DFT results

Calculations on a single Co adatom on Ru(0001) with a quarter monolayer of C with PBEsol (remark: not checked against measurements; the added element's arrangement is assumed) yield a hopping diffusion barrier in the easiest direction of 0.822 eV. Calculations on a single Ru adatom on Co(0001) under 1.5% of biaxial tension with r2SCAN+rVV10 (remark: not checked against measurements) yield a hopping diffusion barrier in the easiest direction of 0.072 eV.